At the PET-OMat-S (machine-learned potential) level, Mn4Co2CuAuAl8 in Fmmm shows a ΔH_f of -0.35 eV atom⁻¹.
At the PBE+D3(BJ) level, InGa3Se2S2 in Pm shows a ΔH_f of -0.61 eV atom⁻¹.